DFT results

Task: estimate the PBEsol result for a Si substitutional on As (next to 4 Ga) in Ga5AlP3As3 (space group P1) (substituted fraction x = 1/9).
Answer: ΔE_sub 1.4 eV

Q: What does PBEsol give for a Pb substitutional on In in Ag3In2Sn (space group P4/mmm) (substituted fraction x = 1/8) (remark: doubtful)?
A: The ΔE_sub is 0.3 eV.

Q: What does SevenNet-l3i5+D3(BJ) (machine-learned potential) give for a Li substitutional on Hg in CdHgTe2 (space group R3m) (substituted fraction x = 1/7)?
A: The ΔE_sub is -1.3 eV.

Task: estimate the PET-OMat-S (machine-learned potential) result for a Bi substitutional on Si (site 2 of 2) in Si3GeO8 (space group Cmmm) (substituted fraction x = 1/6).
Answer: ΔE_sub 7.2 eV

Task: estimate the PBE result for a Si substitutional on In in corundum-type In2O3 (space group R-3c) (substituted fraction x = 1/12).
Answer: ΔE_sub -1.2 eV

Task: estimate the PBE result for Si substituting for Sb in In2Al2As3Sb (space group R3m) (1 in 4) (remark: doubtful: it includes the strain energy of another functional's geometry).
Answer: ΔE_sub 0.4 eV

Q: What does PET-OMat-S (machine-learned potential) give for a vanadium substitutional on S in CsRbSCl6 (space group F-43m) (substituted fraction x = 1/4)?
A: The ΔE_sub is -5.0 eV.

Task: estimate the LDA result for a Pb substitutional on Bi (next to 1 Se and 5 Te) in Bi3SbSeTe5 (space group P1) (substituted fraction x = 1/9) (remark: doubtful: it includes the strain energy of another functional's geometry).
Answer: ΔE_sub 0.0 eV